LaLuGa2O6 (R32)
functional: r²SCAN+D3(BJ)-ATM
remark: doubtful: the cell and its end members may not have kept one structure
alloy formation enthalpy from the R-3c parent compounds LaGaO3 and LuGaO3: 20.44 meV per atom